Computed values

compound; space group; theory; result
orthorhombic BaNi2Si; Pmmn; r²SCAN; "CIE L* 78; CIELAB a* (+ red, − green) -3; CIE 1976 b* coordinate 9; CIELAB chroma C* 10"
tetragonal Y3Ru2Au; P4/mmm; r²SCAN; "average Bader charge of Y 1.57 e; average Bader charge of Ru -1.65 e; average Bader charge of Au -1.40 e"
orthorhombic Cu3AuIn; Imma; r²SCAN; "per-atom electron population of the occupied Cu(3d) states 9.8; Cu 3d-band center vs. E_F (occupied states) -2.97 eV; per-atom electron population of the occupied Au(5d) states 9.7; Au 5d-band center vs. E_F (occupied states) -5.25 eV; per-atom electron population of the occupied In(5s) states 1.3; In 5s-band center vs. E_F (occupied states) -6.40 eV"
orthorhombic Zr3PtP; Cmcm; r²SCAN; "C44 63.0 GPa; C55 66.2 GPa; C66 78.4 GPa"
ScRuGa2; P21/m; r²SCAN; "Re(ε) at 633 nm 3.3; imaginary part of the dielectric constant at a wavelength of 633 nm 23"
rhombohedral K3NaCe3S8; R-3m; HSE; computed E_gap 1.9 eV
triclinic C10H16N2S4; P-1; r2SCAN+rVV10; "C11 20.8 GPa; C12 14.8 GPa; C13 3.3 GPa; C22 19.2 GPa; C23 4.8 GPa; C33 19.0 GPa"
orthorhombic K2TiTeS2; Cmcm; r2SCAN+rVV10; "m_h* (∥ b) 0.36 m0; c-axis hole effective mass 0.88 m0; hole effective mass along a 5.6 m0"
hexagonal LaRu; P63/mmc; r²SCAN; "reflectance at 450 nm 56 %; reflectance at 550 nm 61 %; reflectance at 633 nm 57 %; reflectance at 650 nm 57 %"
Li3NpS4; P2/c; r2SCAN shifted to the HSE06 gap; "long-wavelength index of refraction 3.02; ion-clamped dielectric constant 9.12; RI at 589 nm 2.89; long-wavelength birefringence 0.819; birefringence at 589 nm 1.334; direct absorption edge (α = 1 μm⁻¹) 1.20 eV"
BaFeF6; R-3m; r2SCAN+U; "electric field gradient V_zz at Ba 0.87 ×10²¹ V/m²; Ba quadrupolar asymmetry parameter η_Q 0.00; unsigned quadrupole coupling constant (QCC) of Ba 4.96 MHz; highest ν_NQR(Ba) 2.48 MHz; electric field gradient V_zz at Fe -1.11 ×10²¹ V/m²; Fe quadrupolar asymmetry parameter η_Q 0.00"
tetragonal AgSn3Se4; I4/mmm; r2SCAN+rVV10; "average Bader charge of Ag 0.39 e; average Bader charge of Sn 0.98 e; average Bader charge of Se -0.83 e"
SnP2O6; Pbca; r2SCAN+rVV10; "average Bader charge of Sn 1.56 e; average Bader charge of P 3.87 e; average Bader charge of O -1.55 e"
tetragonal RbLiOsO4; I-4; r²SCAN; formation enthalpy -1.5 eV/atom
YCoNiSi2; I-4m2; r²SCAN; "volume dependence of the magnetic moment, ∂ln m/∂ln V 0.98; K 144 GPa"
Ca2CuAg; P21/m; r²SCAN; "average Bader charge of Ca 1.33 e; average Bader charge of Cu -1.22 e; average Bader charge of Ag -1.43 e"